Cs2GeP4O13 (P-1): calculated and measured properties

Density
- calculated, r2SCAN: 3.61 g/cm³
- measured: 3.66 g/cm³ (triclinic, single crystal, 298 K, calculated from X-ray cell, single-crystal X-ray diffraction)